Calculated properties

When TaSbO4 (C2/c) is calculated with DFT-HSE06, the calculated band gap is 3.44 eV. In the lab, TaSbO4 (phase not stated) shows a band gap of 3.7 eV (powder). When Be₂SrN₂ (I4/mcm) is calculated with DFT-HSE06, the calculated band gap is 3.06 eV. When Lu₆Ge₄O₁₇ (P2/c) is calculated with DFT-HSE06, the calculated band gap is 5.37 eV. We ran r2SCAN+rVV10 on Ga3AlSbAs3 (P63mc) and found that its calculated band gap is 1.09 eV. We ran DFT-r2SCAN on Sn₂Hf₄NaSi (I4/mcm) (NSP calculation) and found that its calculated band gap is 0.00 eV. We ran DFT-r2SCAN on Cu₂ScGeSi (P4/mmm) and found that its calculated band gap is 0.00 eV. When Ce₂BaNa₂As₄ (R-3m) is calculated with DFT-HSE06, the calculated band gap is 1.09 eV. We ran r2SCAN+rVV10 on BiLuO₄ (I-4m2) and found that its calculated band gap is 1.45 eV. We ran DFT-HSE06 on TlSbO₃ (P-31c) and found that its calculated band gap is 3.21 eV. When KSi₂N₄H₃ (P2₁) is calculated with r2SCAN+rVV10, the calculated band gap is 3.46 eV. When NaTa(BO3)2 (R-3) is calculated with DFT-r2SCAN, the calculated band gap is 4.54 eV. We ran r2SCAN+rVV10 on Be₂PoTe (I-42d) and found that its calculated band gap is 2.00 eV. When Tl2PdCl4 (P4/mmm) is calculated with DFT-HSE06, the calculated band gap is 1.86 eV. When U₂Ag₂O₇ (Imma) is calculated with DFT-HSE06, the calculated band gap is 2.93 eV. We ran DFT-r2SCAN on MoW₂C₃ (P6₃/mmc) and found that its calculated band gap is 0.00 eV. When InBa₂O₃Cl (P4/nmm) is calculated with DFT-HSE06, the calculated band gap is 3.48 eV.